Calculated properties

Within r²SCAN, Li2TaO3 (Cmcm) is found to have a net magnetic moment μ of 0.00 μB/atom.
TiNi (Cc) was studied in r²SCAN, where its D_calc equals 6.64 g/cm3, its decomposition energy ΔEd (compound minus competing phases) equals 27 meV per atom, its cohesion energy equals 5.04 eV atom⁻¹ and its D(EF) equals 0.69 per eV per atom. Experiment gives TiNi (austenite, Pm-3m) a density of 6.45 g/cm³ (typical value for wire).
SrNbWO6 (Pmn2_1) was studied in r²SCAN, where its volume per atom equals 13.1 A^3/atom.
Within r²SCAN, Ga2IrO6 (P4_2/mnm) is found to have a bulk modulus B of 229 GPa.
K3Mn4Ta3O17 (P3m1) was studied in r²SCAN, where its modulus of rigidity (G) equals 120 GPa and its E equals 297 GPa.
Li4Ni3Sn3Nb2O16 (Cm) was studied in r2SCAN+DMFT at 600 K, where its proportion of states on the magnetic ions at the poorer edge of the DMFT band gap, defined as 0 if the gap is absent or set by a broad band equals 1 %.
InGeRuO6 (P312) was studied in r²SCAN, where its volume per atom equals 11.1 A^3/atom.
Within r2SCAN+rVV10, BeTiN2 (P-4m2) is found to have a D_calc of 3.57 g/cm3 and a cohesion energy of 5.99 eV atom⁻¹.
Ag3CdFe3F14 (R-3m) was studied in r²SCAN (remark: the magnetic order is undecided), where its net magnetic moment μ equals 0.24 μB/atom.
Co4Si3 (R3c) was studied in r²SCAN, where its formation energy from the elements equals -0.23 eV atom⁻¹.
Y4Rh7Ge6 (Im-3m) was studied in r²SCAN, where its bulk modulus B equals 144 GPa.
La2Mg3Ge3 (Pbam) was studied in r²SCAN, where its calculated band-gap energy equals 0.00 eV.